Computed values

Task: estimate the PBEsol result for the (110) surface of WMn2Si (space group Fm-3m) (8.1 Å film).
Answer: work function 4.79 eV

Task: estimate the r2SCAN+SOC result for an Ir-on-Ru substitution ($\mathrm{Ir_{Ru}}$) in RuO$_2$ (ruthenium dioxide) (space group Pa-3, cubic) (substitution level 1/8) (remark: doubtful: it includes the strain energy of another functional's geometry).
Answer: substitution energy 0.52 eV

Q: What does evGW0@PBEsol give for HfTiO$_4$ (hafnium titanate) (space group Pnc2, orthorhombic)?
A: The theoretical widest gap near the Fermi level is 5.661 eV and the theoretical gap between filled and empty levels is 5.661 eV.
In the lab, HfTiO4 (orthorhombic, Pbcn) shows an optical gap of 3.42 eV (film, as deposited, indirect allowed transition, XPS Hf:Ti 0.48:0.52, optical absorption).

Q: What does HSE06 give for In$_2$GaBSb$_4$ (space group Pmm2, orthorhombic)?
A: The density of states within about 0.4 eV of the Fermi level is 0.027 states/eV per atom.